Computed values

1. Al2TaTi in Cmmm: DFT (PBEsol) ΔHf -0.33 eV/atom
2. Mn3IrN in Pm-3m, +1% biaxial strain in the (001) plane, other dimensions held: SevenNet-0 (machine-learned potential) energy relative to the unstrained structure 1.843 meV atom⁻¹, average in-plane stress (tensile positive) 2.741 GPa
3. ZrCs2Cl3I3 in R3m: DFT (PBEsol) ΔHf -1.77 eV/atom
4. Nb3W2 in Fmmm: DFT-LDA theoretical band gap 0.00 eV
5. MoHfN2 in P-3m1: r2SCAN meta-GGA unit cell dimension a 2.959 angstrom, c 5.751 angstrom, density 11.52 g cm⁻³, nearest-neighbor distance averaged over all atoms 2.229 angstrom, shortest Hf–neighbor distance in the first coordination shell 2.240 angstrom, longest Hf bond length in the first coordination shell 2.240 angstrom
6. ordered AlTe0.5Se0.5, 2D slab: DFT (PBEsol) (remark: doubtful) EA 3.73 eV
7. ordered Sn0.5Ge0.5O2 in Cmmm, +2.4% uniaxial strain along [010], other dimensions held: rigid-ion Morse (force field) energy relative to the unstrained structure 8.644 meV atom⁻¹, axial stress under uniaxial loading (tensile positive) 10.44 GPa
8. ordered In0.5Al0.5Sb in P-4m2, -0.5% uniaxial strain along [100]: DFT (PBE) electron effective mass m* 0.03 m_e
9. ordered Ge0.5Si2.5N4 in Pm, -1% biaxial strain in the (001) plane: DFT (PBE) theoretical band gap 4.23 eV
10. Ru2ThGe2 in I4/mmm, +1.6% uniaxial strain along [110]: PET-OMat-S (machine-learned potential) volume per atom 18.6 A^3/atom
11. AlGa2As3 in I-4m2: PBE0@PBE theoretical band gap 2.21 eV
12. B2 SiRu, +1.6% biaxial strain in the (001) plane: AM05 lowest q = 0 optical phonon frequency ν_opt (minus sign if imaginary) 225.2 cm-1